Computed values

Compound	Space group	Case	Method	Remark	E_vac − E_F [eV]	experimental value
PdAu2Al6 intermetallic	Immm	(100) face, 4.2 Å thick film	DFT (LDA)	-	4.8	-
Ir3Pt intermetallic	P4/mmm	(110) face, 7.7 Å thick film	DFT-HSE06	-	5.7	-
CaMgSc2Zn4 intermetallic	R-3m	(10-10) face, 5.4 Å thick film	r2SCAN+rVV10	-	3.2	-
Ti2NbIn intermetallic	Cmcm	(001) face, 4.7 Å thick film	DFT-r2SCAN	doubtful: the cells may differ in a second way, such as a distortion that only some of them made, so their differences needn't come from the stated change	4.4	-
Y3Sc2 intermetallic	R-3m	(11-20) face, 3.4 Å thick film	r2SCAN+SOC	-	3.0	-
Mg2Rh2Al	P4/mbm	(100) surface, 9.4 Å film	DFT (LDA)	-	4.0	-
lanthanum cobalt platinum germanide La2CoPtGe4	Amm2	(010) face, 10.7 Å thick film	DFT-r2SCAN	-	3.7	-
blossite (copper pyrovanadate)	-	(010) face, 15.2 Å thick film	DFT-PBEsol	not the ground state	6.4	-
NiCaPN	-	film, in (100) orientation,, ~7 Å thick, indexed on the ordered crystal's axes, outermost Ca replaced by Ba	DFT-PBEsol	-	2.5	-
lanthanum aluminum silicide La2AlSi	-	film, in (110) orientation,, slab thickness of about 10 Å, surface indexed in the ordered cell	DFT-r2SCAN	-	2.7	-
titanium nickel phosphide TiNi4P2	P42/mnm	(001) face, 5.3 Å thick film	SOGGA	-	4.6	-
Ru5PdGa6 intermetallic	Immm	(001) face, 19.1 Å thick film	vdW-DF3-opt1	-	5.0	-
Pt5Ni intermetallic	Cmmm	(010) face, 11.6 Å thick film	DFT-HSE06	doubtful	5.5	-
Ca2Zn3In intermetallic	Cm	(010) face, 6.8 Å thick film	HSEsol	-	3.7	-
yttrium aluminum telluride Y6AlTe2	P-62m	(10-10) face, 7.1 Å thick film	DFT (LDA)	-	3.2	-
MnFe4PtNi4 intermetallic	P4mm	(110) face, 3.6 Å thick film	DFT-HSE06	-	4.4	-
Sc3Au2Ga4 intermetallic	C2/m	(001) face, 7.3 Å thick film	SG4	-	4.0	-
TaRu	-	(010) film, about 10 Å thick, with Cu for the outermost Ru	HSE12s	-	4.6	-
Ni4Au2Sn7	C2/m	(100) surface, 13.2 Å film	DFT-r2SCAN	-	4.6	-
rubidium (Rb)	I4/mmm	(001) face, 10.7 Å thick film	DFT-r2SCAN	-	2.1	Rb (phase not stated): work function 2.16 eV (relatively uncertain value, photoemission)
Co5Se8	F-43m	(001) surface, 4.8 Å film	DFT (LDA)	-	5.2	-
thorium monoselenide (ThSe)	-	film, in (110) orientation,, around 10 angstroms thick, outermost thorium swapped out for yttrium	DFT-PBEsol	-	2.4	-
FePt5 intermetallic	P-62m	(10-10) face, 16.5 Å thick film	DFT-r2SCAN	-	5.2	-
CrGe2	Pnma	(001) surface, 8.2 Å film	DFT-HSE06	doubtful	4.0	-